optB88-vdW//r2SCAN+rVV10 gives WF6 adsorbed on a full inhibitor layer of bis(dimethylamino)dimethylsilane (bound by SiMe2(NMe2)2 → SiC4H12N* + C2H6N*; 1.3 per nm²), less one molecule per cell, on clean W(110) surface (cell footprint 1.48 nm²) (remark: not checked against measurements) a molecular adsorption energy (negative if bound) of -2.48 eV.